Compound	Case	Theory	Remark	net Ru loading per cycle at T = 400 °C [atoms/nm²]
AB-type thermal ALD of Ru on Ru(0001) (A = CpRu(CO)2Me, B = H$_{2}$O)	doses: 10 Pa for 2 s then 100 Pa for 10 s, with 5 s purges	a mean-field microkinetic model on optB88-vdW//rev-vdW-DF2 (worse than guessing on published processes)	this model missed its lab check; the model has no sink for the precursor's carbon, so any that stays limits growth; self-limited growth	3.2